DFT results

According to LAK, As1 Sc2 (space group P-62m) (remark: doubtful: the average over energy may be far from the value at the Fermi level itself, and can even change the other way) has a density of states within about 0.2 eV of the Fermi level of 0.990 states/eV per atom. According to r2SCAN, Co2RuSi2 (space group I4/mmm) (-1% biaxial strain in the (001) plane) has a density of states within about 0.2 eV of the Fermi level of 1.117 states/eV per atom, an energy relative to the unstrained cell of 1.627 meV/atom and a mean in-plane stress, positive in tension of -2.068 GPa. At the HSE06 level, Ag1 Al6 (space group C2/m) shows a density of states within about 0.2 eV of the Fermi level of 0.348 states/eV per atom. At the SCAN level, Al3 Ni1 Pt1 Rh1 (space group P4mm) shows a density of states within about 0.2 eV of the Fermi level of 0.342 states/eV per atom. At the PBEsol level, Ga1 Ti3 Zn2 (space group P4/mmm) shows a density of states within about 0.2 eV of the Fermi level of 0.956 states/eV per atom, a shear modulus (Hill average) of 55.65 GPa, a Young's modulus (Hill average) of 145.3 GPa, an elastic constant C11 of 154.0 GPa, an elastic constant C12 of 110.4 GPa and an elastic constant C13 of 105.3 GPa. At the r2SCAN level, Fe1 Ni4 (space group Immm) shows a density of states within about 0.2 eV of the Fermi level of 0.917 states/eV per atom, a spin polarisation near the Fermi level of -69.01 % and a largest spin moment on one atom of 3.048 μB. At the PBEsol level, Ca2ZnSnN (space group P4/mmm) (on the lattice of Ca2MgSnN) shows a density of states within about 0.2 eV of the Fermi level of 0.574 states/eV per atom, a Drude plasma energy (mean over directions) of 3.880 eV, a Drude plasma energy (in the basal plane) of 3.017 eV, a Drude plasma energy (along c) of 5.192 eV, a resistivity times mean free path, ρλ (mean over directions) of 16.37 10⁻¹⁶ Ω m² and a resistivity times mean free path, ρλ (in the basal plane) of 22.42 10⁻¹⁶ Ω m². According to r2SCAN, Ti2AlCu (space group P4/mmm) (remark: doubtful: a missing or small moment may come from starting with too little spin, or none) has a density of states within about 0.2 eV of the Fermi level of 1.148 states/eV per atom and a mean Fermi velocity of 3.003 10⁵ m/s. At the LDA level, La2PTe (space group P4/mmm) (on the lattice of La2AsTe) shows a density of states within about 0.2 eV of the Fermi level of 0.347 states/eV per atom and a mean Fermi velocity of 7.640 10⁵ m/s. According to AM05, Au1 C1 Nb2 (space group R-3m) ((10-10) in-plane biaxial strain of +0.5%) has a density of states within about 0.2 eV of the Fermi level of 0.502 states/eV per atom and a mean Fermi velocity of 4.727 10⁵ m/s. According to r²SCAN+D3(BJ)-ATM+SOC, W5Mo4 (space group I4/mmm) (-3% biaxial strain in the (100) plane) has a density of states within about 0.2 eV of the Fermi level of 0.462 states/eV per atom. According to PBEsol, Al4 Mo1 (space group I4/m) has a density of states within about 0.2 eV of the Fermi level of 0.520 states/eV per atom.